Calculated properties

We ran DD-PBE0 on Cl interstitial in amorphous In-Zn-O (In:Zn = 1:3) (at a site where it is a chloride anion at net charge -1, Cl bound to neighboring Zn at 2.49 Å and In at 2.83 Å, electron chemical potential at the CBM, μ_Cl = ½μ(Cl2)) (remark: a learned potential made the glass; not checked against measurements; one site in one model) and found that its E_form, charge state -1 is -0.89 eV.